First-principles data

freestanding HfO₂ membrane with (100) faces and 6 cation layers, derived from the monoclinic P21/c polymorph, after replacement of 2 O with 2 NH per 27 Å² on each of the two surfaces by r2SCAN+rVV10 (remark: not checked against measurements) → interlayer relaxation between cation layers 1 and 2 relative to the bulk (numbered from the surface, averaged over both faces) -5.8 %, interlayer relaxation between cation layers 2 and 3 relative to the bulk (numbered from the surface, averaged over both faces) -0.4 %, interlayer relaxation between cation layers 3 and 4 relative to the bulk (numbered from the surface, averaged over both faces) -0.2 %
unsupported (010) nanosheet comprising 8 cationic layers of orthorhombic Pca21-ZrO₂, polar axis ∥ c, surface O-to-F exchange (2 F per O) at a coverage of 2 exchanged O per 27 Å² on each face by r2SCAN+rVV10 (remark: not checked against measurements) → interlayer relaxation between cation layers 1 and 2 relative to the bulk (numbered from the surface, averaged over both faces) 8.8 %, interlayer relaxation between cation layers 2 and 3 relative to the bulk (numbered from the surface, averaged over both faces) -1.6 %, interlayer relaxation between cation layers 3 and 4 relative to the bulk (numbered from the surface, averaged over both faces) 1.5 %, interlayer relaxation between cation layers 4 and 5 relative to the bulk (numbered from the surface, averaged over both faces) -0.3 %
freestanding Hf₀.₅Zr₀.₅O₂ membrane with (010) faces and 6 cation layers, derived from the monoclinic P21/c polymorph, alternating planes of hafnium and zirconium, subjected to a biaxial strain of +3%, pristine surfaces by r2SCAN+rVV10 (remark: this method missed its lab check) → Δd_1,2/d_bulk (cation layers counted from the higher-vacuum-level face) -6.1 %, Δd_2,3/d_bulk (cation layers counted from the higher-vacuum-level face) 5.2 %, Δd_3,4/d_bulk (cation layers counted from the higher-vacuum-level face) 0.7 %, Δd_4,5/d_bulk (cation layers counted from the higher-vacuum-level face) 5.2 %, Δd_5,6/d_bulk (cation layers counted from the higher-vacuum-level face) -6.5 %